GaAlAs$_2$ [P3m1], neutral Al vacancy (site 2 of 3), 48-atom cell; GGA-PBEsol (remark: doubtful: the moment doesn't fit the electron count, so bands are partly filled on this k-mesh); net spin magnetic moment per cell: 0.772 μB; largest atomic spin magnetic moment: 0.104 μB
ScCu$_2$PS$_2$ (1 0 0) [I4/mmm], 7.3 Å film; GGA-PBEsol; mean nearest-neighbour distance: 2.312 angstrom; slab thickness between the outermost nuclei: 6.361 angstrom; shortest nearest-neighbor distance: 2.183 angstrom
BaSr3F4I4, sheet; PBE+D3(BJ) (remark: doubtful: it includes the strain energy of another functional's geometry); enthalpy of mixing from the two-dimensional end members SrFI and BaFI of the same structure type: 9.503 meV/atom
K$_2$TiF$_6$ [P$\bar{3}$m1], neutral F vacancy, 27-atom cell, from the pure elements; r²SCAN (remark: doubtful: it includes the strain energy of another functional's geometry); energy of formation: 5.4 eV
body-centered cubic Rb, substitutional K, 1 in 32; GGA-PBEsol; ΔE$_{sub}$: 0.0 eV
zinc-blende GaP [F-43m], (110) surface, 15.4 Å film; MS2; electron affinity: 4.3 eV [experiment: electron affinity 3.45 eV (single crystal, (110) face, cleaved surface, approximate preliminary value, photoemission)]
La$_3$SiI$_5$ [P$\bar{1}$]; PET-MAD-S 1.6 (machine-learned potential); volume per atom: 42 A^3/atom
InSiGeNbO$_8$ [I$\bar{4}$m2]; SevenNet-l3i5+D3(BJ) (machine-learned potential); bulk modulus B: 202 GPa
In3Ga2AlP6 [Pm]; PET-OMat-S (machine-learned potential); volume per atom: 24 A^3/atom
TaNbO$_5$ [Pmm2]; RPBE; calculated maximum bandgap in the neighbourhood of the Fermi energy: 2.048 eV; calculated HOMO-LUMO gap: 2.048 eV
matlockite (PbFCl) [P4/nmm], (100) surface, 6.1 Å film; LDA; electron affinity: 3.3 eV
GdRuPdSi$_2$ (1 0 0) [I$\bar{4}$m2], 6.1 Å film; r²SCAN (remark: doubtful); density of states within about 0.2 eV of the Fermi energy: 0.508 states/eV per atom; spin polarisation near the Fermi level: 16.15 %
HfZrN [Cmmm], (010) surface, 7.7 Å film; GGA-PBE; mean nearest-neighbour distance: 2.221 angstrom; slab thickness between the outermost nuclei: 6.620 angstrom; shortest nearest-neighbor distance: 2.195 angstrom
beta-MoSi$_2$, Nb replacing Mo, 1 in 9; PET-MAD-S 1.6 (machine-learned potential); ΔE$_{sub}$: -0.1 eV
TiGeSi [P2/c], (001) surface, 4.3 Å film; GGA-PBEsol; specific surface energy: 1.8 J/m²
Al$_2$In$_2$P$_2$AsSb [Pmm2]; GGA-PBEsol; volume per atom: 25 A^3/atom
Co (1 1 1) [Fm$\bar{3}$m], 22.0 Å film; LDA (VWN) (remark: doubtful: it includes the strain energy of another functional's geometry); specific surface energy: 2.7 J/m² [experiment: Co (Fm-3m): mean surface energy 2.282 J/m² (high temperature, near melting point)]
Bi3Fe2NiS8 [R3m]; GGA-PBE (remark: doubtful); ΔH$_f$: -0.2 eV atom⁻¹
NaBa$_3$N [P6$_3$/mmc], C replacing N, 1 in 6; MACE-MPA-0 (machine-learned potential); ΔE$_{sub}$: 2.7 eV
In$_2$Al$_2$SbPAs$_2$ [Pm]; PW91 (remark: doubtful: it includes the strain energy of another functional's geometry); mixing enthalpy with respect to Pmn21 InAlPAs and Pmn21 InAlSbAs: 14.88 meV/atom
AgSbS$_3$ [C2/m]; PBE+D3(BJ) (remark: doubtful: it relaxed to a cell whose proportions differ from the given one's by over 8%); conduction-band effective mass: 0.14 m_0
Al$_2$AsBi (11$\bar{2}$0) [R3m], 8.5 Å film; HSE; electron affinity: 3.8 eV
Zn$_3$Ag$_5$ [Amm2]; WC; density of states within about 0.4 eV of the Fermi energy: 0.277 states/eV per atom
ZnO [F-43m], Ga substituting for Zn, 1 in 16; GGA-PBEsol (remark: doubtful); ΔE$_{sub}$: -0.6 eV
Ge$_2$Si [I$\bar{4}$m2]; LDA; calculated maximum bandgap in the neighbourhood of the Fermi energy: 0.473 eV; calculated HOMO-LUMO gap: 0.473 eV
NiCu6, (001) film, about 8 Å thick ({311} on the underlying cubic axes); optB86b-vdW; work function: 4.8 eV
PtAu [P4/mmm]; GGA-PBE; direction-averaged Drude plasma frequency: 6.982 eV; Drude ħω_p (ab-plane component): 7.163 eV; Drude plasma energy ħω_p along the c axis: 6.607 eV; ρ × λ (directional average): 7.355 10⁻¹⁶ Ω m²; (ρλ)_ab: 6.862 10⁻¹⁶ Ω m²; ρ × λ parallel to the c axis: 8.590 10⁻¹⁶ Ω m²
W$_3$MoSe$_4$Te$_3$S [Pm]; PBE+D3(BJ); calculated band gap E$_g$: 0.7 eV
chalcopyrite ZnGeP$_2$ [I$\bar{4}$2d], neutral Zn vacancy, 32-atom cell; r²SCAN; average nearest-neighbor outward relaxation at the defect site: -0.125 angstrom; maximum atomic displacement in the host lattice: 0.132 angstrom
Zr$_2$CoNi$_3$Si$_4$ [C222]; r²SCAN; density of states within about 0.4 eV of the Fermi energy: 0.461 states/eV per atom; spin polarisation near the Fermi level: 0.36 %; largest atomic spin magnetic moment: 1.034 μB
In$_2$SeS [P6$_3$mc], 2D sheet, 1 layer; PBE+D3(BJ); cleaving energy: 0.3 J/m²
Cd$_3$SSe$_2$ [Cm], As replacing S (site 1 of 2), 1 in 6; LDA (remark: doubtful: it includes the strain energy of another functional's geometry); ΔE$_{sub}$: 2.3 eV